Computed values

According to vdW-DF-C09, the (100) facet of NiIrSi2 (Pmn2_1, orthorhombic) (3.5 Å thick film) (remark: doubtful: it includes the strain energy of another functional's geometry) has a specific surface energy of 2.38 J m-2.

According to rev-vdW-DF2, a neutral Si vacancy in orthorhombic SiS2 (Ibam) (36-atom cell, S-rich) has an E_f of 2.23 eV.

At the PW91 level, the (010) facet of RuY3 (Pnma, orthorhombic) (13.6 Å thick film) shows an E_vac − E_F of 1.89 eV.

According to rev-vdW-DF2, a two-dimensional structure of CdSnSSe (R3m, rhombohedral) (2-layer-thick film) has a ⟨d_NN⟩ of 2.618 Å, a vertical distance between the top and bottom atoms of 12.91 Å and a mean spacing of neighbouring layers of 7.926 Å.